DFT results

CsZnInSe3 (Cmcm) by r2SCAN+rVV10 => magnetic moment 0.0 Bohr magnetons per atom
UCrC2(103) surface (Pnma) by r2SCAN => specific surface energy 2.0 J m-2
CsCu2In9 (P6/mmm), face: (0 0 1) by r2SCAN+rVV10, with faces that a learned potential relaxed and DFT didn't => formation energy of a 5 nm nanoparticle from MLIP-relaxed slabs (no DFT relaxation) 0.015 eV per atom
ThMn2Co3 (P6/mmm), neutral cobalt vacancy (VCo), in the cobalt-rich limit by r2SCAN => defect formation enthalpy ΔHf 1.8 eV